DFT results

According to r2SCAN+rVV10, Cu2MgGeTe4 [I-42m] has a mean onsite force constant of the copper atoms of 70 N/m, a mean onsite force constant of the magnesium atoms of 78 N/m, a mean onsite force constant of the germanium atoms of 154 N/m and a mean onsite force constant of the tellurium atoms of 121 N/m.

At the r2SCAN + SOC level, PbSe3 [P2_1/m] (remark: The undoped crystal's own electrons and holes change the coefficient by 10 μV/K or more up to 10¹⁸ per cm³ at 300 K, up to 10¹⁹ at 600 K and up to 10²⁰ at 900 K, and the second set's often at heavier doping and lower temperature too. Those values hang on the gap, and on giving electrons and holes the same relaxation time. r2SCAN usually makes a gap too narrow. HSE06 gives these bands a gap of 0.39 eV) shows a thermoelectric power of the undoped crystal at 300 K of 94 μV/K, a thermoelectric power of the undoped crystal at 600 K of 93 μV/K and a thermoelectric power of the undoped crystal at 900 K of 94 μV/K.

According to r2SCAN+rVV10, Ag2HgSnSe2S2 [C2] (remark: without LO-TO splitting) has an ω_max(Γ) of 334 cm^-1.

At the r2SCAN + SOC level, SrP3 [C2/m] (remark: The undoped crystal's own electrons and holes change the coefficient by 10 μV/K or more up to 10¹⁹ per cm³ at 300 K, up to 10²⁰ at 600 K and up to 10²⁰ at 900 K, and the second set's often at heavier doping and lower temperature too. Those values hang on the gap, and on giving electrons and holes the same relaxation time. r2SCAN can close a real gap. HSE06 gives these bands a gap of 0.31 eV) shows a Seebeck coefficient S of the undoped material at 300 K along the principal axis of lowest conductivity of -102 μV/K, a Seebeck coefficient S of the undoped material at 600 K along the principal axis of lowest conductivity of -136 μV/K and a Seebeck coefficient S of the undoped material at 900 K along the principal axis of lowest conductivity of -177 μV/K.